Computed values

* (010) Fe₃B₄ surface (space group Immm), film thickness 4.4 Å: GGA-PBEsol average nearest-neighbour interatomic distance 1.877 Å, slab thickness d between the centres of the outermost atoms 3.039 Å, minimum interatomic distance 1.679 Å